molybdenum diboride(10-10) slab [P63/mmc], film thickness 5.0 Å by LDA -> density of electronic states g(E) within roughly 0.2 eV on either side of the Fermi level 0.472 states/eV per atom
indium bismuthide, (100) surface slab, with a thickness of about 10 Å by r²SCAN -> density of electronic states g(E) within roughly 0.2 eV on either side of the Fermi level 0.321 states/eV per atom
TiW6(110) slab [C2/m], film thickness 4.3 Å by LDA -> density of electronic states g(E) within roughly 0.2 eV on either side of the Fermi level 1.058 states/eV per atom
iron, (001) surface slab, thickness of about 8 Å, with substitution of the outermost Fe by Co by LDA (remark: doubtful: the cells may be in different spin or electronic states, so their differences needn't come from the stated change) -> density of electronic states g(E) within roughly 0.2 eV on either side of the Fermi level 1.702 states/eV per atom
ThCr2Si2-type CeNi2As2(100) slab, film thickness 8.0 Å by GGA-PBEsol (remark: doubtful) -> density of electronic states g(E) within roughly 0.2 eV on either side of the Fermi level 1.914 states/eV per atom
ordered Ta2Se0.5S0.5(110) slab [P4mm], film thickness 4.7 Å by GGA-PBEsol -> density of electronic states g(E) within roughly 0.2 eV on either side of the Fermi level 0.854 states/eV per atom
ZnSiSb2(11-20) slab [R3m], film thickness 6.4 Å by GGA-PBEsol -> density of electronic states g(E) within roughly 0.2 eV on either side of the Fermi level 0.509 states/eV per atom
Au3In(100) slab [I4/mmm], film thickness 4.1 Å by GGA-PBE (remark: doubtful) -> density of electronic states g(E) within roughly 0.2 eV on either side of the Fermi level 0.292 states/eV per atom
ordered SnSi1.5Ge0.5C2(11-20) slab [R3m], film thickness 6.8 Å by r²SCAN -> density of electronic states g(E) within roughly 0.2 eV on either side of the Fermi level 0.152 states/eV per atom
tin antimonide, (100) surface slab, with a thickness of about 15 Å by r2SCAN+SOC (remark: doubtful) -> density of electronic states g(E) within roughly 0.2 eV on either side of the Fermi level 0.407 states/eV per atom
RuCoAl2(110) slab [Fm-3m], film thickness 6.2 Å by GGA-PBEsol -> density of electronic states g(E) within roughly 0.2 eV on either side of the Fermi level 1.078 states/eV per atom
C54-titanium disilicide(001) slab, film thickness 4.3 Å by LDA -> density of electronic states g(E) within roughly 0.2 eV on either side of the Fermi level 0.806 states/eV per atom
rock-salt zirconium nitride(001) slab [Fm-3m], film thickness 9.2 Å by GGA-PBEsol -> density of electronic states g(E) within roughly 0.2 eV on either side of the Fermi level 0.418 states/eV per atom
AgIn [C2/m] by r²SCAN -> density of electronic states g(E) within roughly 0.2 eV on either side of the Fermi level 0.313 states/eV per atom, average v_F 12.43 10⁵ m/s
ZrTiGe2Si2 [F222] by GGA-PBEsol -> density of electronic states g(E) within roughly 0.2 eV on either side of the Fermi level 0.356 states/eV per atom
TaWO4 [Cmmm], (010) surface, 14.2 Å film by GGA-PBE -> density of electronic states g(E) within roughly 0.2 eV on either side of the Fermi level 0.502 states/eV per atom
PdNiSi2, (010) surface slab, ≈11-Å-thick layer with the outermost Si substituted by Ge, indices in the ordered crystal's lattice basis by GGA-PBE -> density of electronic states g(E) within roughly 0.2 eV on either side of the Fermi level 0.432 states/eV per atom
PtNiGa2(110) slab [P4/mmm], film thickness 6.4 Å by GGA-PBE (remark: doubtful) -> density of electronic states g(E) within roughly 0.2 eV on either side of the Fermi level 0.549 states/eV per atom
rock-salt YAs [Fm-3m], (001) surface, 11.7 Å film by r²SCAN -> density of electronic states g(E) within roughly 0.2 eV on either side of the Fermi level 0.048 states/eV per atom
D019 Fe3Ge [P63/mmc], (0001) surface, 6.2 Å film by GGA-PBE -> density of electronic states g(E) within roughly 0.2 eV on either side of the Fermi level 0.824 states/eV per atom, near-E_F spin polarization -18.19 %, highest spin moment of any atom 2.276 μB
C54 titanium digermanide(010) slab, film thickness 10.8 Å by optB88-vdW -> density of electronic states g(E) within roughly 0.2 eV on either side of the Fermi level 0.523 states/eV per atom
Sn2Si2Ge3C [Cm] by GGA-PBE -> density of electronic states g(E) within roughly 0.2 eV on either side of the Fermi level 0.183 states/eV per atom
TaNbC2 [R-3m], (11-20) surface, 7.9 Å film by GGA-PBE -> density of electronic states g(E) within roughly 0.2 eV on either side of the Fermi level 0.476 states/eV per atom
TiTaCN(11-20) slab [R3m], film thickness 7.7 Å by GGA-PBEsol (remark: doubtful) -> density of electronic states g(E) within roughly 0.2 eV on either side of the Fermi level 0.423 states/eV per atom
tetrataenite (FeNi), (110) slab, film thickness 3.5 Å by GGA-PBEsol -> density of electronic states g(E) within roughly 0.2 eV on either side of the Fermi level 0.987 states/eV per atom, near-E_F spin polarization -63.44 %, highest spin moment of any atom 2.825 μB
TiWRh2(110) slab [P4/mmm], film thickness 3.9 Å by rev-vdW-DF2 (remark: doubtful) -> density of electronic states g(E) within roughly 0.2 eV on either side of the Fermi level 0.570 states/eV per atom
IrCu [R-3m], (11-20) surface, 5.3 Å film by r²SCAN -> density of electronic states g(E) within roughly 0.2 eV on either side of the Fermi level 1.100 states/eV per atom
MoPt2-type VNi2(001) slab, film thickness 15.0 Å by LDA -> density of electronic states g(E) within roughly 0.2 eV on either side of the Fermi level 1.033 states/eV per atom
TaMoC2(11-20) slab [P-6m2], film thickness 7.4 Å by r²SCAN -> density of electronic states g(E) within roughly 0.2 eV on either side of the Fermi level 0.561 states/eV per atom
L11 CoPt by GGA-PBEsol -> density of electronic states g(E) within roughly 0.2 eV on either side of the Fermi level 1.051 states/eV per atom, average v_F 3.955 10⁵ m/s, near-E_F spin polarization -64.55 %, highest spin moment of any atom 1.860 μB [expt.: CoPt (CuAuI type, P4/mmm): ordered moment = 1.6 μB (for Co, atomically ordered)]
ordered W0.5Mo0.5N(100) slab [Imm2], film thickness 4.3 Å by rev-vdW-DF2 -> density of electronic states g(E) within roughly 0.2 eV on either side of the Fermi level 0.657 states/eV per atom
MnP-type platinum silicide(010) slab, film thickness 5.4 Å by PBE+rVV10L -> density of electronic states g(E) within roughly 0.2 eV on either side of the Fermi level 0.391 states/eV per atom